The (0 0 1) surface of NaNiSe2 in #15 (4.9 Å thick film) was studied in PBEsol, where its mean nearest-neighbor separation equals 2.388 Å, its height difference between the highest and lowest nuclei in the film equals 3.687 Å and its minimum distance between any two atoms equals 2.193 Å.
Within PW91, In substituting for Si in GeSiO4 in Cmmm (1 in 4) (remark: doubtful: it includes the strain energy of another functional's geometry) is found to have a substitution energy of 5.81 eV.
A free-standing 2D crystal of TaMoSe4 in #59 (number of layers: 2) was studied in PBE+D3(BJ), where its mean nearest-neighbor separation equals 2.554 Å, its distance between the outermost atomic planes equals 9.685 Å and its avg. interlayer spacing equals 6.303 Å.
The (0 1 0) surface of lithium hafnate in #15 (13.4 Å thick film) was studied in rSCAN (remark: doubtful: it includes the strain energy of another functional's geometry), where its surface formation energy equals 2.83 J m⁻².
Within PBE, gamma-MoC in P-6m2 is found to have a cell length a of 2.913 Å, a unit-cell parameter c of 2.824 Å, a ρ_calc of 8.638 g/cm3, a mean nearest-neighbor separation of 2.196 Å and a minimum distance between any two atoms of 2.196 Å. Experiment gives it a = 2.9 Å (γ, hexagonal) and a density of 8.65 g/cm³ (γ, hexagonal).
Within PBE, a sheet of Sr3CaCd4Br16 is found to have a conduction band minimum below the vacuum level of 4.17 eV.
Within WC, K2Au2GeSe4 in #70 (remark: doubtful: it includes the strain energy of another functional's geometry) is found to have a formation energy per atom of -0.56 eV atom⁻¹.
Within PBE, the (11-20) surface of InBNAs in R3m (3.5 Å film) is found to have an ionization energy of 5.07 eV.
LaSbTe in P4/nmm was studied in PBE (remark: doubtful), where its density of electronic states g(E) within roughly 0.4 eV on either side of the Fermi level equals 0.221 states/eV per atom.
Within PBE, a neutral O-site vacancy in cubic tungsten trioxide (32-atom host supercell) is found to have a mean outward NN displacement Δr around the defect of 0.106 Å and a largest host-atom relaxation distance of 0.106 Å.
Within PBEsol, Rb2AgInBr3Cl3 in Fmm2 is found to have an electron effective mass m* of 0.20 m_0.
Within r²SCAN, Cd2AlGa3S8 in C2 (remark: doubtful) is found to have a mh* (harmonic average over directions) of 0.586 m_0.
Within PBE+D3(BJ), Hf2ZrSe6 in #12 is found to have an atomic volume of 24.3 Å^3/atom.
The (1 1 0) surface of YAlSi in #63 (14.8 Å thick film) was studied in WC, where its electron work function equals 3.73 eV.
Within PET-OMAD-S+D3(BJ) (machine-learned potential), a free-standing 2D crystal of antimony telluride in #62 (1L) is found to have a cleavage energy of 0.78 J m⁻².
The (11-20) surface of CoAl2 in #164 (6.9 Å thick film) was studied in AM05, where its electron work function equals 3.88 eV.